Simulation summary

Al$_{6}$PAs$_{5}$ (010) surface (space group Cm), film thickness 18.0 Å by DFT-LDA → electron affinity 4.69 eV
Al2AsSb (space group R-3m), (010) surface, 3.8 Å film by r²SCAN → electron affinity 4.64 eV
Cu$_{2}$TeCl$_{6}$, free-standing 2D crystal by GAM → electron affinity 4.36 eV
Sn$_{4}$OF$_{6}$ (010) surface (space group P2$_{1}$2$_{1}$2$_{1}$), film thickness 10.7 Å by GGA-PBEsol → electron affinity 2.43 eV
Cu$_{2}$SnBr$_{6}$ (space group R$\bar{3}$), free-standing 2D crystal, number of layers: 4 by TM → electron affinity 5.22 eV
Ag2S (space group P212121), (001) surface, 10.6 Å film by r2SCAN+D4 → electron affinity 5.13 eV [experiment: Ag2S (P21/c): electron affinity 3.66 eV]
LiO$_{2}$Cl, substitutional Br impurity at the Cl site in a sheet, sublattice concentration 1/8 by HSEsol (remark: doubtful) → electron affinity 1.39 eV
CdSe (101) surface (space group P4$_{2}$/mnm), film thickness 11.2 Å by GGA-PBEsol → electron affinity 4.38 eV [experiment: CdSe (hexagonal, P63mc): electron affinity 4.95 eV]
half-Heusler ScNiBi (110) surface, film thickness 8.7 Å by GGA-PBEsol → electron affinity 3.76 eV
arsenopyrite-type FeAsSe (010) surface, film thickness 5.8 Å by r2SCAN+rVV10 → electron affinity 4.69 eV
CdHg4SSe4 (space group Imm2), (010) surface, 4.3 Å film by GGA-PBEsol → electron affinity 4.23 eV
TiMnO4 (space group I-4m2), (100) surface, 3.7 Å film by vdW-DF-C09 → electron affinity 5.51 eV
ZnO$_{2}$ (001) surface (space group Pa$\bar{3}$), film thickness 4.9 Å by HSE → electron affinity 2.35 eV
Ga$_{3}$N$_{2}$P (100) surface (space group Imm2), film thickness 6.8 Å by r2SCAN+D3(BJ) → electron affinity 3.71 eV
Ba$_{3}$Lu$_{2}$O$_{6}$ (101) surface (space group I4/mmm), film thickness 8.4 Å by WC → electron affinity 0.87 eV
SrGe2I6 (space group C2/m), sheet, 1 layer by DFT-LDA → electron affinity 4.03 eV
GaAl$_{2}$P$_{3}$ (110) surface (space group C222$_{1}$), film thickness 5.2 Å by DFT-LDA → electron affinity 4.31 eV
ordered Mg$_{0.5}$Hg$_{0.5}$Se (010) surface (space group Cm), film thickness 10.7 Å by r²SCAN → electron affinity 4.33 eV
CaS$_{2}$C$_{2}$O$_{6}$F$_{6}$ (space group R$\bar{3}$), free-standing 2D crystal, layer count 1 by mBEEF → electron affinity 1.37 eV
Ag2TeI4 (space group I4/m), (100) surface, 12.0 Å film by GGA-PBEsol → electron affinity 5.05 eV
BaTeSe$_{2}$ (001) surface (space group C2/c), film thickness 7.2 Å by HSE12 → electron affinity 3.84 eV
A-type Y$_{2}$O$_{3}$ (10$\bar{1}$1) surface (space group P$\bar{3}$m1), film thickness 22.1 Å by OFR2 → electron affinity 1.18 eV [experiment: Y2O3 (Ia-3): electron affinity 1.84 eV]
tetragonal BeAg₂SnTe₄ (space group I4̄2m, #121), (100) slab, thickness t = 9.1 Å by HSE → electron affinity 4.23 eV
K2Pb2Ge2O7 (space group P-3), (10-10) surface, 15.0 Å film by GGA-PBEsol → electron affinity 2.29 eV
Sc4GeTe4 (space group C2/m), (110) surface, 11.3 Å film by GGA-PBEsol → electron affinity 4.33 eV
ordered BaSe$_{0.5}$Te$_{0.5}$ (110) surface (space group P4/mmm), film thickness 10.1 Å by optB86b-vdW → electron affinity 2.66 eV
CsNa5Bi2 (space group P3m1), (11-20) surface, 5.4 Å film by HSE → electron affinity 2.16 eV
SrAuP (001) surface (space group P2$_{1}$3), film thickness 9.8 Å by HSE → electron affinity 3.42 eV
RaPbTeO$_{6}$ (11$\bar{2}$0) surface (space group P312), film thickness 8.3 Å by HSE12s → electron affinity 4.87 eV
ordered AlP$_{0.6}$As$_{0.2}$Sb$_{0.2}$ (11$\bar{2}$0) surface (space group R3m), film thickness 6.0 Å by GGA-PBEsol → electron affinity 5.00 eV
AsP$_{5}$, free-standing 2D crystal by DFT-LDA (remark: doubtful) → electron affinity 4.45 eV
CsHIF$_{7}$ (100) surface (space group P$\bar{1}$), film thickness 10.2 Å by HSEsol+SOC → electron affinity 2.78 eV